First-principles data

Q: What does TPSS give for Nb4AuAlC2 (space group P-6m2)?
A: The DOS near EF (about ±0.2 eV) is 0.380 states/eV per atom.

Q: What does r2SCAN give for YCu₄Zn₂ (space group I4/mmm)?
A: The volume is 14.4 Å³/atom.

Q: What does r2SCAN+D3(BJ) give for 3R-TaSe₂?
A: The DOS near EF (about ±0.4 eV) is 0.628 states/eV per atom.

Q: What does PBEsol give for TlMgAlI₂Br₄ (space group C2)?
A: The volume is 33.1 Å³/atom.

Q: What does HSE06 give for Y₃Zn₂Al (space group P4/mmm)?
A: The bulk modulus K is 63 GPa.

Task: estimate the rev-vdW-DF2 result for AsTeBr (space group P63mc).
Answer: hole conductivity effective mass (directional harmonic mean) 0.584 m_e, VRH shear modulus G 16.70 GPa, Hill-averaged Young's modulus 41.61 GPa, C11 66.08 GPa and C12 21.13 GPa

Q: What does rSCAN give for BaNbNO₂ (space group P4mm)?
A: The ΔEf is -2.53 eV per atom.

Task: estimate the GFN1-xTB (tight binding) result for ordered Ga₀.₅Al₀.₅P₀.₇₅Sb₀.₂₅ (space group R3m) ([0001]–[11̄00] shear strain: +4.5%) (remark: without LO-TO splitting).
Answer: highest-frequency Γ mode without LO–TO splitting 452 1/cm